Simulation summary

crystal  symmetry  method  E_form [eV per atom]
Mg₂CoH₇  Fm3̄m  GGA-PBE  -0.09